formula	space group	system	method	remark	result	lab value
tetragonal Ti$_{2}$Pt$_{2}$GeSi	P$\bar{4}$m2, tetragonal	neutral $\mathrm{Pt_{Ge}}$, -0.75% biaxial (001) strain, 48-atom supercell, elemental reference states	SevenNet-0 (machine-learned potential)	-	formation energy 0.41 eV	-
wurtzite aluminum arsenide	-	(10$\bar{1}$0) surface, 7.0 Å thick film	HSE06@PBE	-	calculated E$_{g}$ 2.34 eV	bulk AlAs (zinc blende, F-43m): band gap = 2.15 eV (300 K, indirect)
cubic Cs$_{2}$TlFeF$_{6}$	Fm$\bar{3}$m, cubic	-	LDA	-	cell length a 8.970 Å	a = 9.222 Å (cubic elpasolite)
tetragonal Al$_{2}$AsN	P4/mmm, tetragonal	-	PW91	doubtful	near-Fermi-level density of states (DOS, window half-width ≈ 0.4 eV) 0.167 states/eV per atom	-
monoclinic In$_{2}$AlGaO$_{6}$	Cm, monoclinic	-	MACE-MPA-0+D3(BJ) (machine-learned potential)	-	polycrystalline transverse sound velocity 3.226 km s⁻¹; Debye characteristic temperature from elastic data 465.7 K	-
t-zirconia	-	(100) surface, 7.2 Å thick film	BLYP	-	valence band maximum below the vacuum level 5.85 eV	-
trigonal Si$_{6}$SnGe$_{5}$	P31m, trigonal	-	GFN1-xTB (tight binding)	-	volume 23.6 Å³/atom	-
R8 Ge	R-3	(11-20) surface, 12.5 Å film, hydrogen-capped	LDA	-	electron affinity 3.79 eV	-
trigonal ThHf$_{2}$O$_{6}$	P$\bar{3}$1m, trigonal	neutral $\mathrm{Hf_{i}}$, 27 atoms per supercell, pure elements as reference	PBEsol	-	formation energy 3.46 eV	-
baddeleyite-type titanium dioxide	-	(001) surface, 7.5 Å thick film	LDA	-	electron affinity 5.25 eV	TiO2 (rutile, P42/mnm): electron affinity = 3.9 eV (approximate)
orthorhombic CrGaS$_{2}$Br$_{2}$	Pmm2, orthorhombic	two-dimensional crystal, 2L	PBE	doubtful	electron affinity 5.63 eV	-
monoclinic Ga$_{2}$Al$_{3}$Sb$_{4}$As	Cm, monoclinic	-	PBE	-	cell length a 7.527 Å; lattice parameter b 4.346 Å; cell parameter along the c axis 17.87 Å	-
tetragonal Hf$_{2}$SnSiO$_{8}$	I$\bar{4}$m2, tetragonal	neutral $\mathrm{V_{Hf}}$ (8-fold site), 24 atoms per supercell, pure elements as reference	PBEsol	doubtful: it includes the strain energy of another functional's geometry	formation energy 17.57 eV	-
monoclinic Nb$_{3}$Co$_{3}$Ni$_{5}$	Cm, monoclinic	-	PBE	-	ΔH$_{f}$ -0.20 eV/atom	-
cubic KBi$_{2}$	Fd$\bar{3}$m, cubic	$\mathrm{Cs_{K}}$, on 1 of 8 sublattice sites	LAK	doubtful: the k-mesh, or the interpolation on it, may be too coarse	near-Fermi-level density of states (DOS, window half-width ≈ 0.4 eV) 0.257 states/eV per atom	-
orthorhombic GeSi$_{3}$O$_{8}$	Cmmm, orthorhombic	$\mathrm{Nb_{Ge}}$, on 1 of 4 sublattice sites	PBEsol	-	calculated largest spacing between adjacent energy levels near the Fermi level 2.095 eV; calculated energy gap between occupied and unoccupied states 0.721 eV	-
PbCl2-type thorium disulfide	Pnma, orthorhombic	(001) surface, 12.8 Å thick film	LDA	-	electron affinity 3.90 eV	-
AlB2P3	P3m1	Pb substituting for Al, 1 in 4	rSCAN	doubtful: it includes the strain energy of another functional's geometry	energy of substitution 3.76 eV	-
AgCuIn2S4	I-4	(100) surface, 14.0 Å film	r²SCAN	-	valence band maximum below the vacuum level 5.24 eV	-
monoclinic cadmium metatantalate	C2/m, monoclinic	-	optB88-vdW	-	ΔH$_{f}$ -2.90 eV/atom	-
rhombohedral InAlAsSb	R3m, rhombohedral	(11$\bar{2}$0) surface, 4.3 Å thick film	LDA	-	valence band maximum below the vacuum level 5.40 eV	-
FeB-type TiSi	Pnma	(001) surface, 5.0 Å film	PET-OMat-S (machine-learned potential)	-	surface formation energy 2.27 J m⁻²	-
zinc selenide	-	(110) surface, 8.0 Å thick film	PBEsol	-	surface formation energy 0.41 J m⁻²	surface energy = 0.6 J/m² ((110) face, fracture energy, fracture experiments)
rhombohedral GeSnSSe	R3m, rhombohedral	(11$\bar{2}$0) surface, 8.0 Å thick film	r²SCAN	-	average nearest-neighbor distance 2.545 Å; slab thickness between the outermost nuclei 6.291 Å; min. internuclear distance 2.499 Å	-
monoclinic Ge$_{3}$Si$_{3}$N$_{8}$	Pm, monoclinic	-	PBE	-	calculated largest spacing between adjacent energy levels near the Fermi level 3.181 eV; calculated energy gap between occupied and unoccupied states 3.181 eV	-
GaAlN2	P3m1	neutral Al-on-Ga antisite, 36-atom cell, from the pure elements	PET-OMat-S (machine-learned potential)	-	formation energy -1.92 eV	-
AlCu	P-1	Ag substituting for Cu (site 1 of 3), 6.67% Ag	PBEsol	-	near-Fermi-level density of states (DOS, window half-width ≈ 0.4 eV) 0.197 states/eV per atom	-
gallium arsenide	-	(110) surface, 10.0 Å thick film	PBE	-	electron affinity 4.15 eV	electron affinity = 4.07 eV (single crystal, (110) face, photoelectric threshold minus gap)
hexagonal NiCu$_{9}$	P$\bar{6}$m2, hexagonal	-	PET-OMat-S (machine-learned potential)	-	stiffness matrix element C44 42.52 GPa; isotropic Poisson ratio (VRH) 0.343	-
rhombohedral Sr$_{3}$LaSi$_{8}$	R32, rhombohedral	$\mathrm{Ga_{Si}}$ (site 1 of 2), on 1 of 16 sublattice sites	PBE	-	near-Fermi-level density of states (DOS, window half-width ≈ 0.4 eV) 0.309 states/eV per atom	-
Al2InGa2P3As2	Cm	-	PBE+D3(BJ)	doubtful: it includes the strain energy of another functional's geometry	energy of mixing ΔE$_{mix}$ (reference states: In$_{3}$Ga$_{2}$P$_{3}$As$_{2}$ and Al$_{3}$Ga$_{2}$P$_{3}$As$_{2}$, both in space group Cm) 4.954 meV per atom	-
hexagonal NbSiC$_{2}$	P6$_{3}$mc, hexagonal	(11$\bar{2}$0) surface, 4.8 Å thick film	PBE	-	near-Fermi-level density of states (DOS, window half-width ≈ 0.2 eV) 0.228 states/eV per atom	-